formula; symmetry; system; method; remark; result
Al2 In1 N1 P2 (100) surface; I4̄m2, No. 119; 5.6 Å slab; HSE; -; "average nearest-neighbor distance ⟨d_NN⟩ 2.151 Å; geometric slab thickness excluding atomic radii 4.437 Å; smallest interatomic separation 1.872 Å"
Sr2Fe3O3S2; Pbam; N substituting for S, 1 in 8; r2SCAN+rVV10; -; "near-Fermi-level density of states (DOS, window half-width ≈ 0.4 eV) 0.215 states/eV per atom; spin polarisation in the vicinity of the Fermi level -89.05 %; total spin magnetic moment of the cell 49 Bohr magnetons; highest spin magnetic moment among all atomic sites 3.613 Bohr magnetons"
AgPt3Au4Al8; P1; -; r²SCAN; -; "ρ 10.61 g/cm³; average nearest-neighbor distance ⟨d_NN⟩ 2.530 Å; length of lattice vector a 5.929 Å; lattice parameter b 6.392 Å; unit-cell parameter c 7.006 Å; average distance between Ag and its 11 nearest neighbours 2.846 Å"
Al2 Cd9 O24 Zn13; Cm, No. 8; near configuration; HSE; doubtful: it includes the strain energy of another functional's geometry; pair association energy (negative favors association) 0.749 eV
LaAuO; P4/nmm; (101) surface, 7.0 Å film; HSE; -; surface energy per unit area 0.61 J m⁻²
Al2 Pd1; Fm3̄m, No. 225; ruthenium at the aluminum position, 1 out of 32; HSE; doubtful; near-Fermi-level density of states (DOS, window half-width ≈ 0.4 eV) 0.331 states/eV per atom
Ag4 Al2 La1; -; (100)-cut slab, ≈10-Å-thick layer with the outermost Ag substituted by Li, indices in the ordered crystal's lattice basis; HSEsol; -; near-Fermi-level density of states (DOS, window half-width ≈ 0.2 eV) 0.439 states/eV per atom
TaCu2Al; P4mm; Cd substituting for Al, 1 in 8; optPBE-vdW; -; near-Fermi-level density of states (DOS, window half-width ≈ 0.4 eV) 0.425 states/eV per atom
Ga1 Ni1 V1 (110) surface; I4mm, No. 107; 15.1 Å slab; r2SCAN+rVV10; -; work function φ 4.56 eV
C2 F4 Lu3 Sc1; Cm, No. 8; -; r²SCAN; -; K_0 121 GPa
Lu1 Rh1 Sn1 (101̄0) surface; P6̄2m, No. 189; 19.5 Å slab; HSE; -; near-Fermi-level density of states (DOS, window half-width ≈ 0.2 eV) 0.475 states/eV per atom
Ga2 Mg6 N1 (111) surface; Fm3̄m, No. 225; 19.8 Å slab; PET-OMAD-S (machine-learned potential); -; surface energy per unit area 0.68 J m⁻²
As1 Cd1 H1 K2; P2₁/m, No. 11; neutral oxygen at an interstitial site, 30-atom host supercell, chemical potentials taken from the elemental phases; HSE; -; formation energy -3.32 eV
As1 La1 P1; P2₁/c, No. 14; -; DFT-LDA; doubtful: it includes the strain energy of another functional's geometry; formation energy from the elements -1.06 eV atom⁻¹
FeSi-type PtAl (001) surface; -; 9.7 Å slab; vdW-DF2; -; near-Fermi-level density of states (DOS, window half-width ≈ 0.2 eV) 0.291 states/eV per atom
Hf2Nb2TaTi3C8; P1; -; HSE12+SOC; -; near-Fermi-level density of states (DOS, window half-width ≈ 0.4 eV) 0.190 states/eV per atom